Simulation summary

C25H34O3 (P1); HSE06; calculated smallest direct band-gap energy Eg,dir: 4.13 eV; calculated band gap with SOC: 4.11 eV
IrFeMnV (F-43m); r²SCAN; ⟨V_Bader⟩(V): 9.4 Å3; ⟨V_Bader⟩(Mn): 10.3 Å3; ⟨V_Bader⟩(Fe): 12.3 Å3; ⟨V_Bader⟩(Ir): 20.4 Å3